Computed values

freestanding Hf0.5Zr0.5O2 membrane with (001) faces and 6 cation layers, derived from the polar oIII polymorph (Pca2_1), polar axis c, Hf and Zr in alternate planes, at -1.5% biaxial strain, with 1 × (OH⁻ added on the positive face and H⁺ added on the negative face) per 26 Å² cell; HSE06 on r2SCAN+rVV10 geometries (remark: not checked against measurements; sensitive to the arrangement of H); vacuum level (VL) offset of the +P face with respect to the −P face: -0.40 eV
freestanding HfO2 membrane with (101) faces and 8 cation layers, derived from the polar oIII polymorph (Pca2_1), polar axis along c, 1 O per surface replaced by 2 F each, per 36 Å² cell; HSE06 on r2SCAN+rVV10 geometries (remark: not checked against measurements; it may have no barrier to the lower form; only metastable); vacuum level (VL) offset of the +P face with respect to the −P face: -2.47 eV; ΔIP vs. bare film (bulk VBM reference, mean of both surfaces): 1.94 eV
freestanding ZrO2 membrane with (011) faces and 8 cation layers, derived from the polar oIII polymorph (Pca2_1), polarization along c, 2 F⁻ adsorbed on the positive surface and 2 O replaced by F on the negative surface per 38 Å² cell; LDA on r2SCAN+rVV10 geometries (remark: not checked against measurements; it may have no barrier to the lower form; only metastable); vacuum level (VL) offset of the +P face with respect to the −P face: 0.28 eV